Computed values

Crystal, Space group, Case, Functional, Remark, Result
rhombohedral BaTeO3 (barium tellurite), "R3m, #160", (11-20)-oriented surface, r2SCAN, -, surface energy 0.1 J/m²
LaAlN2, P21/c, -, HSE06, -, net spin moment 0.0 Bohr magnetons per atom
Sn2O3, R-3, -, r²SCAN+rVV10, -, E_form -1.7 eV per atom
triclinic Ca2Pb2ZrTi3O12, "P1, #1", -, r²SCANh, -, calculated energy gap 2.8 eV
LuHfIr6Te4, P-3m1, -, r²SCAN+D4, -, E_form -0.1 eV per atom
tetragonal Mo2S, "P4/nmm, #129", -, r2SCAN, -, net spin moment 0.0 Bohr magnetons per atom
NH4In4I5, P-4, -, r2SCAN, -, dn_avg/dP 144.20 10⁻³ per GPa; max. stress optical coefficient (SOC) 220.41 per TPa; maximum M2 (longitudinal acoustic mode) 1018.55 10⁻¹⁵ s³/kg; maximum Brillouin figure of merit n⁷p²/(ρv) 4682.4 10⁻⁹ m² s/kg
orthorhombic KPbSb, "Pnma, #62", -, r2SCAN, -, cell volume per atom 39 A^3/atom
orthorhombic Sr2PbTi4SnO12, "Imm2, #44", -, HSE06, -, calculated energy gap 2.8 eV
monoclinic Se5S, "P2/c, #13", temperature: 300, r²SCAN+rVV10, -, "phonon thermal conductivity κph in the direction where it is highest, from the Boltzmann equation with r2SCAN at room temperature 1.69 W/(m·K); κL (avg., isotopically pure, 300 K, r2SCAN-BTE) 0.86 W/(m·K); 4ph scattering rate Γ_4ph normalised by the total rate for heat-carrying modes at room temperature (BTE with r2SCAN force constants) 22.0 %; phonon mean free path at 50% cumulative lattice thermal conductivity at room temperature (BTE, r2SCAN) 3.4 nm; κph,a (300 K, r2SCAN BTE) 1.69 W/(m·K); b-axis lattice thermal conductivity at room temperature from the Boltzmann transport equation with r2SCAN 0.51 W/(m·K)"
hexagonal KBa2CrNbReO9, "P63mc, #186", -, r²SCAN+DMFT at 600 K, with mostly assumed scattering, electronic contribution to the thermal conductivity of the paramagnetic phase at 600 K (DMFT) 3.1 W/(m·K); paramagnetic-state power factor at 600 K from dynamical mean-field theory 1.8 μW/(cm K²)
monoclinic LiTbMgWN4, "Pc, #7", -, r2SCAN, -, static k value 11